Task: estimate the DFT (r2SCAN) result for Fe4Si7Ge (space group Imm2).
Answer: transverse wave speed cT in a polycrystalline solid 4.112 km s⁻¹ and elastic Debye temperature θD 555.7 K

Q: What does hybrid DFT (HSE06) give for Ag(Mg) (site 1 of 4) in SnIn2Mg9 (space group P4/mmm, #123) (1 out of 36)?
A: The energy of substitution is 0.0 eV.

Task: estimate the DFT (r2SCAN) result for Fe3Y2Si(10-10) surface (space group P63/mmc, #194) (13.2 Å slab) (remark: doubtful).
Answer: electron work function 3.0 eV

Q: What does DFT (PBEsol) give for Ga4IrRu2Sr (space group R-3m, #166)?
A: The density of states within about 0.4 eV of the Fermi energy is 0.519 states/eV per atom.